compound, case, functional, remark, Hirshfeld magnetic moment of Zn [μ_B], total spin magnetic moment [μ_B]
one Zn atom on free-standing pristine monolayer 1T-HfSe2, at the transition state for passing through, r²SCAN+rVV10, the spin state depends on the k-mesh, 0.00, 0